HSE06 gives N migration by the vacancy mechanism in Ga2O3 (β-phase, on O's site, paired with a vacancy of O, charge -1) (remark: this method missed its lab check) a migration energy Em parallel to [0 1 0] of 4.11 eV. PBE0 predicts that a nitrogen interstitial defect paired with a nitrogen interstitial defect in monoclinic hafnia (remark: N_i–N_i(-6) can rearrange into a lower defect; N_i–N_i(-6) is lower with its parts further apart; the host may rearrange around N_i–N_i(-6); N_i–N_i(-6) may not be converged; N_i(-3) can rearrange into a lower defect; the host may rearrange around N_i(-3); N_i can rearrange into a lower defect) has a pairing energy (isolated defects minus complex) for Nᵢ′′′ + Nᵢ′′′ ⇌ (Nᵢ–Nᵢ)′′′′′′ of -1.38 eV. r2SCAN gives a (111)-oriented surface of Heusler Pd₂TiAl (a half layer of Al termination above Pd) a vacuum work function of 4.65 eV. r²SCAN+rVV10 with HSE06 band edges predicts that Ce on Ga's site in Ga4Sb3As (I-42m) (in the growth that favours it most) has an E_form (EF at midgap) of 2.70 eV.